We ran DFT (LDA) on CdWN₂ (P6₃/mmc, No. 194) and found that its density of states within about 0.2 eV of the Fermi level is 0.129 states/eV per atom.